Calculated properties

r²SCAN+U run on bismuth nickelate (R3), 300 K finished: lattice thermal conductivity (κ_l) along [100] = 5.5 W/mK, lattice thermal conductivity along the b axis = 5.5 W/mK, κ_L along c = 4.9 W/mK
r²SCAN+rVV10 run on CuIn₅Se₈ (P4̄2m), 300 K finished: lattice component of thermal conductivity (κ_l) = 3.2 W/mK, lattice thermal conductivity κ_l in the absence of isotopic disorder = 3.3 W/mK, κ_L at 100 nm grain size = 2.0 W/mK, lattice thermal diffusivity α_L = 2.3 mm²/s, constant-volume heat capacity = 1.44 MJ/(m³ K), heat-capacity-weighted anharmonic linewidth-to-frequency ratio in percent = 1.4
r²SCAN+rVV10 run on Ba₄SnSb₄ (P4₂/nmc), 300 K finished: lattice thermal conductivity (κ_l) along [100] = 1.2 W/mK, lattice thermal conductivity along the b axis = 1.2 W/mK, κ_L along c = 1.0 W/mK
r²SCAN+rVV10 run on ScSiSe₃ (R3̄), 600 K finished: lattice component of thermal conductivity (κ_l) = 3.8 W/mK, lattice thermal conductivity κ_l in the absence of isotopic disorder = 3.8 W/mK, κ_L at 100 nm grain size = 2.6 W/mK, lattice thermal diffusivity α_L = 2.3 mm²/s, constant-volume heat capacity = 1.66 MJ/(m³ K), heat-capacity-weighted anharmonic linewidth-to-frequency ratio in percent = 2.3